Computed values

Al₄Co₅Mn (No. 123) by DFT-r2SCAN -> average interband ε_2 from 800 to 2500 nm 30.1, ⟨σ_abs⟩/V over the 700–1350 nm band for a small sphere in H₂O 6.0 μm² per μm³, ⟨σ_abs⟩/V over the 400–700 nm band for a small sphere in H₂O 15.3 μm² per μm³